Calculated properties

Crystal & Space group & Theory & Shear elastic modulus [GPa] & Elastic modulus [GPa] \\
\hline
Mn-V-Ga compound Mn$_2$VGa & Fm$\bar{3}$m, #225 & DFT (r2SCAN) & 67 & 165 \\
BeCN$_2$ & R$\bar{3}$m, #166 & DFT (r2SCAN) & 37 & 102 \\
zb-MnAs & - & DFT (r2SCAN) & 4 & 11 \\
K$_2$BaBi$_3$MnFe$_5$O$_{15}$ & Pmmn, #59 & DFT (r2SCAN) & 58 & 150 \\
sodium titanium fluoride Na$_2$Ti$_3$F$_8$ & C2/m, #12 & r2SCAN+U & 13 & 36 \\
W2Al4Si & P2/m & DFT (r2SCAN) & 130 & 313 \\
GaV3O6 & Ia-3 & r2SCAN+U & 88 & 233 \\
SrSeS$_2$ & P$\bar{4}$2$_1$m, #113 & r2SCAN+rVV10 & 30 & 74 \\
CaFe15As32 & C2/m & DFT (r2SCAN) & 70 & 169 \\
cadmium iron telluride CdFe$_2$Te$_4$ & I$\bar{4}$2m, #121 & DFT (r2SCAN) & 12 & 31 \\
zinc iron oxide ZnFeO$_2$ & Amm2, #38 & r2SCAN+U & 37 & 102 \\
Pt-Hg-Cd compound Pt$_3$HgCd$_2$ & Cmmm, #65 & DFT (r2SCAN) & 48 & 130 \\